Calculated properties

[RPBE ΔSCF on r2SCAN+rVV10 geometries] 0.25 ML O(hcp)/Ru(0001)-(2×2), surface Ru atom (bonded to 9 Ru, and to Hf of the adsorbate; 1.2 Å below the adsorbate-free surface's top heavy atom) beside the adsorbed product of the step HfCl4 → HfCl3* + Cl*, adsorbate coverage of 0.99 per nm² (remark: its lab check passed, but had no case like this; the product may have lower forms): binding energy Eb of the ruthenium 3d5/2 level with respect to the Fermi energy after calibration to one experimental line = 279.52 eV, Ru 3d5/2 relative binding energy (substrate line set to zero) = -0.47 eV